First-principles data

Crystal; Method; Shortest In-C distance to the leaving ligand in the reactant [Å]; Longest In-C distance to the leaving ligand in the reactant [Å]; Total Wiberg-Mayer bond order to the leaving ligand; Relaxed force constant of the bond that breaks [N/m]; Bader charge on the leaving ligand in the reactant [e]; Electronic dissociation energy to unrelaxed fragments [kJ/mol]
gas-phase reaction In(allyl)Cl2 → InCl2 + allyl; PBE0-D3(BJ); 2.157; 3.854; 0.90; 177; -0.25; 246